Calculated properties

When PbCu2SeS2 (Cc, No. 9) is calculated with DFT (r2SCAN), the K0 is 63 GPa.
When Co5Pt2Fe7 (P4/mmm, No. 123) is calculated with PET-OMat-S (machine-learned potential), the K0 is 186 GPa.
When YNa2KCl6 (R3, No. 146) is calculated with MACE-MPA-0 (machine-learned potential), the K0 is 16 GPa.
When TiMo2N (P63/mmc, No. 194) is calculated with SevenNet-0 (machine-learned potential), the K0 is 240 GPa.